DFT results

crystal, symmetry, system, theory, remark, result
amorphous SiO2 with 4.1 OH per nm², -, "reaction O-H* + HfCl4 → O-HfCl3* + HCl at a full inhibitor layer of trimethoxy(phenyl)silane (bound by SiPh(OMe)3 + H* → SiC8H11O2* + CH4O; 2.1 per nm²), 1.45 nm² cell", HSE06-D3(BJ)//r2SCAN+rVV10, not checked against measurements; one patch of a glass that a learned potential made; the slab has a lower form, "ΔE_TS (vs. separated reactants) -0.68 eV; E_a from the adsorbed state 0.73 eV; change in transition-state energy on inhibition, inhibited minus uninhibited, most favourable site on each surface 0.06 eV; ΔE_rxn (separated reactants → adsorbed products) -0.86 eV; overall energy change of reaction from isolated reactants to isolated products -0.60 eV"
gas-phase reaction CF3C(O)CCOH → CF3C(O)CCO + H, -, -, a collision-limit estimate on ωB97M(2)//PBE0-D3(BJ) with Lindemann falloff, not checked against measurements, "lg(k_upper / s⁻¹) at 300 °C, 100 Pa of N₂ -10.0"
La at an W site in a-WN, -, averaged over the different sites, RPBE on r2SCAN geometries, not checked against measurements; a learned potential made the glass; only 2 sites gave a value; sites were chosen for an easy hop of the host's atom, attractive interaction energy with a neighbouring W vacancy (negative if repulsive) 0.14 eV
surface reaction Me-amd(ads) + H₂O(ads) → HMe-amd(ads) + OH(ads) on Ru(101̄1), -, "HMe-amd: N,N'-dimethylacetamidine, Me-amd: N,N'-dimethylacetamidinate", optB88-vdW//rev-vdW-DF2, not checked against measurements, energy of reaction with all species adsorbed separately -0.33 eV
water attack on cluster-modeled GeO₂ (GeCl₂(OH)-OGeH₃) with Ge-O bond rupture in aqueous solution, -, associative reaction in pure water with 3 more waters included explicitly, LC-ωPBE-D3(BJ)/SMD//B3LYP-D4, "this method missed its lab check; in ωB97M-V/SMD it lies below a neighboring minimum, so is no barrier from that side", "G(TS3, H transfer) − G(isolated reactants) at 25 °C 25.4 kJ mol⁻¹"
sinoite (Si₂N₂O), -, "vacancy on the O sublattice, ground-state configuration in each charge state", HSE06, not checked against measurements, "formation enthalpy change ΔH_f of the defect (q = +2, E_F = E_VBM) at -1.5% hydrostatic volumetric strain 33 meV; formation enthalpy change ΔH_f of the defect (q = +2, E_F = E_VBM) at +1.5% hydrostatic volumetric strain -63 meV; formation enthalpy change of the defect in charge state +2 with -2% equibiaxial strain in the (001) plane, Fermi energy at the valence-band edge -89 meV; formation enthalpy change of the defect in charge state +2 with +2% equibiaxial strain in the (001) plane, Fermi energy at the valence-band edge -226 meV; strain-induced shift in formation energy for charge state q = +2 with E_F at the valence band maximum, uniaxial stress along [100], ε = -1% -69 meV; strain-induced shift in formation energy for charge state q = +2 with E_F at the valence band maximum, uniaxial stress along [100], ε = +1% 48 meV"
In3/Cu(100), -, "putative global minimum, unreacted with the surface", PBEsol, the same calculation in r2SCAN+rVV10 missed its lab check, "energy gain per atom on clustering of isolated adatoms (positive if clustering is favourable) 0.02 eV; energy required to detach a single atom from the cluster onto the bare surface as an isolated adatom 0.03 eV; average binding energy per atom of the supported cluster, free-atom reference (positive = bound) 3.15 eV"
monoclinic HfO2, P21/c, "interstitial Ta, net spin 1 μB at charge -2 and 0 μB at charge -3", HSE06, one charge is never the lowest (negative U); such values missed their lab check, "ΔE_rel at q = -2, initial geometry q = -3 0.70 eV; Huang–Rhys factor in charge state -2, starting from the geometry of charge state -3 30; effective vibrational energy ħΩ of the charge -2 state along the -2/-3 configuration coordinate 16 meV; ΔE_rel at q = -3, initial geometry q = -2 0.90 eV; Huang–Rhys factor in charge state -3, starting from the geometry of charge state -2 41; effective vibrational energy ħΩ of the charge -3 state along the -2/-3 configuration coordinate 16 meV"